Calculated properties

WC run on monoclinic barium palladium oxide (BaPdO3) (No. 12) (remark: doubtful) finished: orientationally averaged effective hole mass (harmonic average) = 2.204 mₑ
TASK run on monoclinic Na3Bi2SbTe6 (No. 12) (remark: doubtful) finished: orientationally averaged effective hole mass (harmonic average) = 0.942 mₑ
AM05 run on orthorhombic BaY2S2Se2 (No. 66) finished: orientationally averaged effective hole mass (harmonic average) = 1.160 mₑ
DFT (LDA) run on rhombohedral lead cadmium sulfide (Pb4CdS5) (No. 166) finished: orientationally averaged effective hole mass (harmonic average) = 0.238 mₑ
LAK run on orthorhombic Cd2TiSe2S2 (No. 42) finished: orientationally averaged effective hole mass (harmonic average) = 0.949 mₑ
TM run on tetragonal InAsS4 (No. 82) (remark: doubtful) finished: orientationally averaged effective hole mass (harmonic average) = 0.905 mₑ
DFT-PBEsol run on cubic rubidium gallium hydride (Rb3GaH6) (No. 225) (remark: doubtful) finished: orientationally averaged effective hole mass (harmonic average) = 1.484 mₑ
PBEsol+SOC run on orthorhombic RbH2SI (No. 51) finished: orientationally averaged effective hole mass (harmonic average) = 1.393 mₑ
DFT-r2SCAN run on tetragonal Ga4As2BiP (No. 82) finished: orientationally averaged effective hole mass (harmonic average) = 0.065 mₑ, maximum phonon frequency at Γ (simulation cell) = 329.3 cm-1, mixing enthalpy with respect to I-42d Ga2AsBi and I-42d Ga2AsP = 37.84 meV per atom
DFT-r2SCAN run on Cd2BeSSe2 (P3m1) finished: orientationally averaged effective hole mass (harmonic average) = 0.373 mₑ
DFT-PBEsol run on tetragonal Ba2Ca2SbTe2Cl (No. 139) finished: orientationally averaged effective hole mass (harmonic average) = 0.304 mₑ, shear modulus (VRH average) = 18.20 GPa, aggregate Young's modulus Y (VRH) = 45.48 GPa, elastic stiffness c11 = 81.82 GPa, elastic stiffness c12 = 11.41 GPa, elastic stiffness c13 = 8.92 GPa
DFT-r2SCAN run on Cd3MgS2Te2 (R3m) finished: orientationally averaged effective hole mass (harmonic average) = 0.312 mₑ
DFT (LDA) run on tetragonal aluminum selenide (Al2Se5) (No. 87) (remark: doubtful) finished: orientationally averaged effective hole mass (harmonic average) = 1.047 mₑ
DFT-r2SCAN run on rhombohedral lutetium rhodium fluoride (LuRhF6) (No. 148) (remark: doubtful: two programs disagree under PBEsol) finished: orientationally averaged effective hole mass (harmonic average) = 4.255 mₑ
AM05 run on cubic BaSrMgMoO6 (No. 216) (remark: doubtful) finished: orientationally averaged effective hole mass (harmonic average) = 1.453 mₑ
DFT-r2SCAN run on monoclinic ordered Cs0.25Rb0.75Te (No. 6) finished: orientationally averaged effective hole mass (harmonic average) = 0.673 mₑ, maximum phonon frequency at Γ (simulation cell) = 167.4 cm-1, mixing enthalpy with respect to Pbam CsTe and Pbam RbTe = 4.864 meV per atom
TASK run on monoclinic magnesium zinc chloride (MgZn2Cl6) (No. 12) (remark: doubtful) finished: orientationally averaged effective hole mass (harmonic average) = 1.637 mₑ
DFT-r2SCAN run on orthorhombic ordered SrSe0.25Te0.75 (No. 65) finished: orientationally averaged effective hole mass (harmonic average) = 0.410 mₑ
DFT (LDA) run on monoclinic yttrium scandium indium nitride (YScIn2N4) (No. 12) (remark: doubtful) finished: orientationally averaged effective hole mass (harmonic average) = 0.406 mₑ
DFT-PBEsol run on orthorhombic K2Li4PSb (No. 25) finished: orientationally averaged effective hole mass (harmonic average) = 0.374 mₑ, shear modulus (VRH average) = 12.64 GPa, aggregate Young's modulus Y (VRH) = 31.47 GPa, νH = 0.245, aggregate compressional wave velocity VP = 4.093 km/s
GLLB-SC run on monoclinic ordered SiSe1.5S0.5 (No. 5) finished: orientationally averaged effective hole mass (harmonic average) = 1.102 mₑ
DFT-r2SCAN run on cubic calcium ruthenium hydride (Ca2RuH6) (No. 225), at the lattice parameters of Sr2RuH6 (remark: doubtful) finished: orientationally averaged effective hole mass (harmonic average) = 8.814 mₑ
DFT-PBEsol run on trigonal magnesium manganese mercury sulfide (Mg3Mn2HgS6) (No. 156) (remark: not the ground state) finished: orientationally averaged effective hole mass (harmonic average) = 0.567 mₑ, shear modulus (VRH average) = 15.89 GPa, aggregate Young's modulus Y (VRH) = 43.84 GPa, elastic stiffness c11 = 85.14 GPa, elastic stiffness c12 = 53.98 GPa, elastic stiffness c13 = 46.82 GPa
DFT (LDA) run on trigonal Cd2Mg2SSe3 (No. 156) finished: orientationally averaged effective hole mass (harmonic average) = 0.365 mₑ, shear modulus (VRH average) = 16.01 GPa, aggregate Young's modulus Y (VRH) = 43.86 GPa, elastic stiffness c11 = 79.46 GPa, elastic stiffness c12 = 48.50 GPa
r²SCAN+D3(BJ)-ATM run on triclinic Bi3AsO4F4 (No. 1) (remark: doubtful) finished: orientationally averaged effective hole mass (harmonic average) = 0.928 mₑ
DFT-r2SCAN run on monoclinic cesium sodium lithium arsenide (Cs2Na3LiAs2) (No. 6) (remark: doubtful) finished: orientationally averaged effective hole mass (harmonic average) = 1.018 mₑ
AM05 run on monoclinic barium calcium cadmium telluride (BaCa3CdTe5) (No. 8) finished: orientationally averaged effective hole mass (harmonic average) = 0.353 mₑ
DFT-r2SCAN run on Cs2CaMg2S4 (C2/m) (remark: doubtful) finished: orientationally averaged effective hole mass (harmonic average) = 2.175 mₑ
DFT-PBEsol run on orthorhombic BaLaAuS2Se (No. 63) finished: orientationally averaged effective hole mass (harmonic average) = 0.547 mₑ
DFT-r2SCAN run on orthorhombic Cs2Rb2K3NaS4 (No. 42) (remark: doubtful) finished: orientationally averaged effective hole mass (harmonic average) = 2.079 mₑ
EV93 run on trigonal sodium potassium palladium carbide (NaKPdC2) (No. 156) (remark: doubtful) finished: orientationally averaged effective hole mass (harmonic average) = 0.842 mₑ
HISS+SOC run on orthorhombic francium potassium fluoride (FrK3F4) (No. 65) (remark: doubtful) finished: orientationally averaged effective hole mass (harmonic average) = 2.810 mₑ